Simulation summary

AgK₅As₂ (R3̄m), on the lattice of Rb5AgAs2 | HSE06 (remark: doubtful) | directional harmonic mean hole mass ⟨1/m_h*⟩⁻¹ 1.062 m_e
Cd₃MgSe₄ (P2₁/m) | PBEsol | density of states N(E) averaged over approximately E_F ± 0.4 eV 0.228 states/eV per atom
Sn2GeMgSe4 (Pm) | r2SCAN+rVV10 | Mg-site bond length averaged over the 4 nearest neighbours 2.694 Å
C₁₄H₈Se₂ (P2₁/c) | GW (G0W0 from r2SCAN) | calculated bandgap 4.2 eV
W3MoO12 (I4mm), -2.4% uniaxial strain along [100] | r²SCAN | lattice parameter c 8.099 Å | density 6.273 g/cm^3 | average nearest-neighbor distance 1.807 Å | minimum first-shell distance around Mo 1.714 Å | maximum first-shell bond length around molybdenum 1.900 Å | average transverse strain 0.684 %
LaMg₂Eu (Fm3̄m) | PBEsol | ΔH_f -0.1 eV per atom
TaHfAlO₆ (P4₂nm) | G0W0+BSE | lowest direct exciton binding energy 0.667 eV | BSE refractive index at 589 nm 2.114
Fe₄Sb₅O₁₃ (P1̄) | HSE06 (remark: not the ground state) | max. atomic spin moment m_s 4.186 μB
Ti3CrCN (Amm2) | PBEsol | density of states N(E) averaged over approximately E_F ± 0.2 eV 0.542 states/eV per atom | spin polarization near the Fermi level -7.74 % | max. atomic spin moment m_s 0.402 μB
C₃H₆N₈ (P1̄), -1% biaxial strain in the (001) plane | r2SCAN+D3(BJ) | maximum first-shell bond length around carbon 1.386 Å | out-of-plane strain ε_⊥ for the (001) orientation 0.597 %
Zr₄N₂SbS (P6̄m2) | HSE06 | volume 16 Å3/atom
AuGe4P2 (C2/m) | r²SCAN | ΔH_f 0.1 eV per atom
Ga₂CuPS₂ (I4̄m2) | AM05 | directional harmonic mean hole mass ⟨1/m_h*⟩⁻¹ 0.302 m_e
Ni2CoGaO6 (R3), +2% biaxial strain in the (0001) plane | r²SCAN | volume 9 Å3/atom
Ruddlesden-Popper ZrBa₂O₄ (I4/mmm) | HSE06+BSE | optical reflectance for 589 nm light 13.59 % | index of refraction at 589 nm 2.168
ZnCsH₃ (Pm3̄m) | r²SCAN | volume 14 Å3/atom